{"formula": "Y3Zn2Si4", "sg": "C2/m", "xc": "r2SCAN", "400–700 nm absorption cross section per volume of a sphere in water in the small-particle limit [μm²/μm³]": 15, "700–1350 nm absorption cross section per volume of a sphere in water in the small-particle limit [μm²/μm³]": 4.4}
{"formula": "La4CO3", "sg": "No. 65", "xc": "r2SCAN", "400–700 nm absorption cross section per volume of a sphere in water in the small-particle limit [μm²/μm³]": 27, "700–1350 nm absorption cross section per volume of a sphere in water in the small-particle limit [μm²/μm³]": 25}